{"compound": "monoclinic hafnium dioxide", "space_group": "P2_1/c", "system": "H in an interstitial position paired with H in an interstitial position, charge -1, spin 1/2, about Ci symmetry, nucleus: Hf with 2 H at 2.05 to 2.49 Å and 7 O at 2.07 to 2.28 Å, 2.05 Å from the atom with the most spin, mean of 2 alike", "method": "hybrid DFT (HSE06)", "remark": "hardly checked against measurements for such a metal; this charge is never the stable one; the orbital term is left out, and may be large; the isotropic part lacks core polarization", "principal ¹⁷⁷Hf hyperfine value (smallest in size) [MHz]": 54.4, "principal ¹⁷⁷Hf hyperfine value (middle in size) [MHz]": 57.8, "principal ¹⁷⁷Hf hyperfine value (largest in size) [MHz]": 82.7}